Calculated properties

formula; space group; theory; remark; alloy formation enthalpy from the Pm-3m parent compounds GaBi₃ and GaMg₃ [meV atom⁻¹]
Bi₃Mg₃Ga₂; Fmmm, no. 69; BEEF-vdW; doubtful: the cell and its end members may not have kept one structure; -36.42
BiMg₅Ga₂; I4/mmm, no. 139; LAK; doubtful: it includes the strain energy of another functional's geometry; -9.356
GaMgBi2; P4/mmm; LAK; doubtful: it includes the strain energy of another functional's geometry; 14.93